Simulation summary

With r2SCAN meta-GGA, we obtain for the (0001) surface plane of Sn (P6₃/mmc, no. 194) (22.7-Å-thick slab passivated with hydrogen) a computed bandgap of 0.00 eV. When bulk Sn (α (gray tin), Fd-3m) is measured, the band gap is 0.0 eV (zero-gap).

With HSE06 hybrid DFT, we obtain for IrMoV₁₄ (P4/mmm, no. 123) a DOS within ~0.4 eV of EF of 1.056 states/eV per atom.

Calculations on Al₃NiTi (Cmcm, no. 63) with DFT (PBEsol) yield a DOS within ~0.4 eV of EF of 0.685 states/eV per atom.

With DFT-LDA, we obtain for the (112̄0) surface plane of La₃STe₂ (P3̄m1, no. 164) (slab thickness = 8.6 Å) a DOS within ~0.2 eV of EF of 0.653 states/eV per atom.

Calculations on FeMo₂Ta₃ (P4/mmm, no. 123) with DFT (PBEsol) yield a DOS within ~0.2 eV of EF of 0.676 states/eV per atom, a spin polarization P close to the Fermi level of 16.32 %, a GH of 85.19 GPa, a VRH Young's modulus of 228.8 GPa, a c11 of 392.8 GPa and a c12 of 177.0 GPa.

Calculations on AuCu₂Pd₂ (Cmcm, no. 63) with SevenNet-0 (machine-learned potential) yield a Debye temperature from elastic constants of 201.4 K.

Calculations on Zr5VRu4 (P4/mmm) with HISS (remark: not the ground state; doubtful) yield a computed bandgap of 0.00 eV.

With MS-B86bl, we obtain for N₂NbO₄Sr₂Ta (I4, no. 79) a SrNbNO₂–SrTaNO₂ mixing energy (I4cm endmembers as reference) of 1.312 meV atom⁻¹.

With BEEF-vdW, we obtain for the (10-10) surface of NaGeP (P63mc) (12.5 Å film) an EA of 3.80 eV.

Calculations on the (110) surface plane of AlCo₂Mo (P4/mmm, no. 123) (slab thickness = 9.5 Å) with MS1 (remark: doubtful: it includes the strain energy of another functional's geometry) yield a surface energy σ of 2.99 J m⁻².

With HSE06 hybrid DFT, we obtain for a neutral Nb-on-Sb antisite in Ga₂Nb₅Sb (I4/mcm, no. 140) (32-atom cell, μi = μi(pure element)) (remark: doubtful: it includes the strain energy of another functional's geometry) a formation energy E_f of 2.99 eV.

With r2SCAN meta-GGA, we obtain for a Cd atom occupying a Zn lattice site in cubic TeZn (3.7% Cd doping) a computed maximum gap around the Fermi energy of 1.741 eV and a computed energy gap between occupied and unoccupied states of 1.741 eV. Experimentally, undoped TeZn (F-43m) has a band gap of 2.26 eV (298 K).